Computed values

tetragonal SrSnO3 [I4/mcm]; r²SCAN+rVV10; E$_{form}$: -2.56 eV atom⁻¹
Ru$_{2}$AlGe [Fm$\bar{3}$m]; r2SCAN meta-GGA; mass density: 9.44 g cm⁻³; E$_{hull}$ (compound itself excluded from the hull): 9 meV per atom; cohesive energy: 5.52 eV atom⁻¹; D(E$_{F}$): 0.46 per eV per atom